Calculated properties

Q: What does LAK on r2SCAN geometries give for an In atom (neighbours O at 2.16, 2.17, 2.18, 2.18 and 2.24 Å; nearest metal Ga at 2.87 Å; 2.14 Å from the defect) at an O vacancy (charge +1; the missing O was bonded to 3 In and 1 Ga; nearest metals In at 1.5 Å, In at 2.1 Å, In at 2.4 Å, Ga at 2.8 Å and In at 3.6 Å) in amorphous InGaZnO4 (cooled at 270 K/ps) (remark: a learned potential made the glass; this form is never the stable one in HSE06)?
A: The site-projected s spin magnetisation (PAW sphere) is 0.072 electrons, the l = 1 projected spin population in the atom's PAW augmentation sphere is 0.063 electrons and the d-projected spin population within the atomic PAW sphere is 0.006 electrons.